First-principles data

Compound; Space group; Functional; Result
MoAl4; I4/m; PET-OMat-S (machine-learned potential); formation energy per atom -0.2 eV atom⁻¹
Ag₄AlIn₃Se₈; C2; PET-OMat-S (machine-learned potential); "polycrystalline transverse sound velocity 1.655 km s⁻¹; Debye temperature Θ_D from the average sound velocity 182.5 K"